[r2SCAN meta-GGA] Si2CGe in Cm, (010) surface, 5.0 Å film: work function = 4.54 eV